Simulation summary

1. Sc6RhP2 (No. 189): optB88-vdW average DOS within approximately ±0.2 eV of the Fermi level 1.387 states/eV per atom
2. CoPdSi (No. 216), using the IrPdSi cell parameters: LDA+SOC theoretical VBM–CBM gap 0.0 eV
3. TaCu2Al (No. 123), using the TaCo2Al cell parameters: MS2 (remark: doubtful) average DOS within approximately ±0.2 eV of the Fermi level 0.470 states/eV per atom
4. Ba2Se2S (No. 2): r²SCAN enthalpy of formation -1.8 eV atom⁻¹
5. FrRbKH3 (No. 12): GGA-PBEsol Hill-averaged shear modulus GH 8.86 GPa, Young's modulus E in the Hill approximation 21.29 GPa, maximum phonon frequency at Γ (simulation cell) 736.7 cm⁻¹, ΔH_mix relative to FrK2H3 (P-3m1) and FrRb2H3 (P-3m1) 2.343 meV per atom, νH 0.202, longitudinal sound speed in the polycrystalline material 2.551 km s⁻¹
6. Ti5MoN6 (P-62m): PET-OMat-S (machine-learned potential) Hill-averaged shear modulus GH 205.0 GPa, Young's modulus E in the Hill approximation 493.9 GPa, C11 533.8 GPa, C12 111.5 GPa, C13 128.9 GPa, C33 729.3 GPa
7. Sr2OsRuFe2Si4 (No. 21): MACE-MPA-0 (machine-learned potential) (remark: not the ground state) enthalpy of formation -0.5 eV atom⁻¹
8. MgPb2S2Se (I4/mmm), at 2 GPa: GGA-PBEsol relative change in volume ΔV/V0 -3.216 %
9. rocksalt magnesium selenide: GGA-PBEsol theoretical min. direct gap 2.521 eV; vs measured: MgSe (zinc blende, F-43m): band gap 4.05 eV (300 K)
10. KRb3Pd2H4 (No. 38), -2.4% [010] uniaxial strain: GGA-PBEsol volume 22 Å³/atom
11. TaSi5C4Ge2 (No. 156): SCAN average DOS within approximately ±0.4 eV of the Fermi level 0.261 states/eV per atom
12. Au2HgSiSSe3 (No. 8), using the Ag2HgSiSSe3 cell parameters: HSE min. optical phonon freq. at Γ (imag. as negative) 21.15 cm⁻¹
13. NaClF2 (P63/mmc): HSE theoretical min. direct gap 4.219 eV
14. Zn3SSeTe (No. 8), sheared by +3.38% between the [001] and [010] axes: r²SCAN min. optical phonon freq. at Γ (imag. as negative) 63.23 cm⁻¹, ⟨ε∞⟩ 6.647, zero-frequency electronic refractive index (directional average) 2.578
15. NaMoTl2F6 (No. 225): HSE theoretical VBM–CBM gap 2.7 eV
16. chalcopyrite zinc silicon arsenide, external pressure of 0.5 GPa: r²SCAN a 5.594 Å, c-axis length 10.90 Å, density ρ 4.736 g/cm3, average nearest-neighbor distance 2.382 Å, minimum distance from Si to its nearest neighbors 2.361 Å, longest Si bond length in the first coordination shell 2.361 Å; vs measured: ZnSiAs2 (chalcopyrite, I-42d) at ambient pressure: a = 5.61, c = 10.88 Å (298 K), density 4.7 g/cm³
17. RbLi2InCl6 (No. 148): r²SCAN volume 28 Å³/atom
18. SrCa2Sb2 (No. 164): HSE theoretical min. direct gap 2.351 eV
19. V3MoSi2 (No. 42): DFT-LDA average DOS within approximately ±0.2 eV of the Fermi level 1.088 states/eV per atom
20. Cs2CaCl2I2 (No. 139), +1.5% [100] uniaxial strain: r²SCAN volume 42 Å³/atom
21. Ga2Al2BP5 (No. 160): GGA-PBEsol volume 19 Å³/atom
22. Cd2HgSe2S (No. 8): Stillinger-Weber (force field) compression modulus 56 GPa
23. MoPt8 (No. 139): r²SCAN+SOC volume 15 Å³/atom
24. AgAuSn (R-3m): GGA-PBEsol min. optical phonon freq. at Γ (imag. as negative) 35.57 cm⁻¹
25. NaLiSn2Br6 (No. 146), using the NaLiSn2Cl6 cell parameters: HISS+SOC theoretical VBM–CBM gap 3.1 eV
26. VIrGe (No. 216): PET-OMat-S (machine-learned potential) volume 17 Å³/atom
27. Zn2GeO4 (I-42d): r²SCAN min. optical phonon freq. at Γ (imag. as negative) 90.87 cm⁻¹, Tr(κL)/3 at 300 K 9.944 W/(m K), κph(300 K) perpendicular to the c axis 9.570 W/(m K), κL along the c axis at 300 K 10.69 W/(m K), average κL at 300 K (isotopically pure) 10.17 W/(m K)
28. Au2ZnSiS4 (I-4): HSE theoretical VBM–CBM gap 1.7 eV
29. GaAl2N3 (No. 71): GGA-PBEsol Hill-averaged shear modulus GH 193.8 GPa, Young's modulus E in the Hill approximation 463.3 GPa, νH 0.195, longitudinal sound speed in the polycrystalline material 9.835 km s⁻¹, isotropic aggregate VS 6.053 km s⁻¹
30. BeZn3S2Se2 (No. 35): r²SCAN static dielectric constant 9
31. Pd4InGaAl4 (C2/m), at 9 GPa: GGA-PBEsol (remark: without LO-TO splitting) top zone-centre optical mode 370 cm⁻¹
32. MgTiPt2 (No. 123): GGA-PBEsol ωp ∥ c 5.938 eV, (ρλ)_avg over directions 11.21 10⁻¹⁶ Ω m², ρ0λ within the basal plane 11.77 10⁻¹⁶ Ω m², ρλ along the c-axis 10.23 10⁻¹⁶ Ω m², νH 0.281, longitudinal sound speed in the polycrystalline material 4.590 km s⁻¹